Calculated properties

Crystal & Case & Theory & Remark & BE(O 1s) relative to E$_{vac}$ of the surface prior to adsorption (single-line experimental calibration) [eV] & O 1s core-level shift with respect to the substrate line [eV] \\
\hline
amorphous InGaZnO$_{4}$ with 6.9 OH groups/nm² & O atom (in C6H17N2OZr; bonded to H and Zr, and to Zn of the surface; accepting an H bond from O, donating an H bond to O) of the adsorbed product of the step O-Zr(NEtMe)3* + H2O → O-Zr(NEtMe)2(OH)* + HNEtMe (earlier: Zr(NEtMe)4 binds at O-H and loses NEtMe as HNEtMe), areal coverage of 0.86 per square nanometer & HSE06 ΔSCF on r2SCAN+rVV10 geometries & its lab check passed, but had no case like this; one small patch, and a learned potential made the glass; the surface is metastable, as it has a lower form; the product may have lower forms & 535.85 & 1.31 \\